First-principles data

When the second transition state in the aqueous cleavage of the Al-Sb bond of Al(OH)2(H2O)-SbH2 (a cluster model of AlSb) by HCl (3 further explicit waters, etchant at 1 mol/L, its parts already together, a path on which the metal first binds the new group; at this point: Al-Sb breaks) is calculated with ωB97M-V/SMD//B3LYP-D4, the Wiberg bond index of the Al–Sb bond to the leaving group is 0.30.